DFT results

| crystal | symmetry | functional | remark | net moment [μB per atom] |
|---|---|---|---|---|
| VF4 | Pmna, orthorhombic | r2SCAN+U+rVV10 | - | 0.00 |
| MnAl2Si | P4/nmm | r2SCAN | - | 0.00 |
| CaGa2As2 | R-3m, rhombohedral | r2SCAN+rVV10 | - | 0.00 |
| Sr3Sc4O9 | R3, rhombohedral | HSE06 | - | 0.00 |
| LiIrTeO6 | P-31c, trigonal | r2SCAN | - | 0.00 |
| LiCuCdSiSe4 | I-4, tetragonal | HSEsol | - | 0.00 |
| Zr2Re7N14 | Ama2, orthorhombic | r2SCAN | - | 0.00 |
| Pd6CuTe | C2/m | r2SCAN | - | 0.00 |
| LiAlTe2 | P-4m2, tetragonal | r2SCAN+rVV10 | - | 0.00 |
| Hf3AgTe | P4/nmm, tetragonal | r2SCAN+rVV10 | - | 0.00 |
| Ba5SrMg2Si4O16 | P2/c, monoclinic | PBE0 | - | 0.00 |
| CaMg5MnO8 | Immm, orthorhombic | HSE06 | - | 0.00 |
| Li9Pt2Ir8Te20 | P-3m1 | r2SCAN+rVV10 | - | 0.00 |
| KFeO2 | P213 | PBEsol | - | 0.00 |
| GeNb2S4 | Pmma | r2SCAN+rVV10 | - | 0.00 |
| Zr7Sn2N6 | P-3m1, trigonal | r2SCAN | - | 0.00 |
| HgZr4N3 | P63/mmc, hexagonal | r2SCAN | - | 0.00 |
| Sc2(CN2)3 | P63/mcm, hexagonal | r2SCAN | - | 0.00 |
| InP2O2N3 | Cm, monoclinic | r2SCAN | - | 0.00 |
| CaAg2(CO3)2 | R-3, rhombohedral | r2SCAN | - | 0.00 |
| CaIn2As2 | P63/mmc | r2SCAN+rVV10 | - | 0.00 |
| Hf16Ta2CdGa4C12Bi4 | P-3m1, trigonal | r2SCAN+rVV10 | - | 0.00 |
| VMo2N5 | Cmcm, orthorhombic | r2SCAN+rVV10 | - | 0.00 |
| BaLaZr3Ru2SnS | P4/nmm, tetragonal | r2SCAN | the magnetic order is undecided | 0.00 |
| Fe3Pd5 | Cmmm, orthorhombic | r2SCAN | - | 1.44 |
| Hf13Mo3N16 | Pm-3m, cubic | r2SCAN | - | 0.00 |
| Ag2Ge13O24 | P2/m, monoclinic | r2SCAN | - | 0.00 |
| Fe2CoAs | F-43m, cubic | r2SCAN | - | 1.51 |
| ordered GeSe0.75S0.25 | Pm, monoclinic | r2SCAN+rVV10 | - | 0.00 |
| Ag2GeTe2S | Cmc21, orthorhombic | HSE06+D3 | - | 0.00 |
| BaLaScIrSiO3 | P4/nmm, tetragonal | r2SCAN | - | 0.00 |
| TlBa2TaNb2O10 | Pmma | r2SCAN | - | 0.00 |